Calculated properties

α-cristobalite SiO₂(101) surface with 4.9 single silanol groups per nm², those unreacted O-H bonds that were held in place (3 per cell) around the step O-Hf(C5H5)(OH)2* + H2O → O-Hf(OH)3* + CpH (earlier: HfCp(NMe2)3 binds at O-H and loses NMe2 as HNMe2, then H2O replaces the grafted group's NMe2 with OH, releasing HNMe2 (twice)), cell area 1.6 nm² / finite-field PBEsol (remark: not checked against measurements; the product may have lower forms; each bond is taken as a local mode) / ΣI_IR of their stretches (after the step, E ∥ surface normal): 19 km/mol